compound, symmetry, system, functional, remark, result
ScBi2SbTe6, -, "Cd_Bi center (site 2 of 2) in a sheet, 1 of 4 replaced", DFT (PBE), doubtful: it includes the strain energy of another functional's geometry, substitution energy 0.49 eV
SbVSe4, #10, -, PBE+D3(BJ), -, mean atomic volume 22.5 Å^3/atom
(001)-oriented intermetallic Au2AgSn surface, #63, thickness t = 4.9 Å, PET-MAD-S 1.6 (machine-learned potential), -, E_surf 0.58 J/m²
MoSSe, #156, "ultrathin sheet, thickness of 2 layers", r²SCAN+rVV10, -, ionisation energy 5.99 eV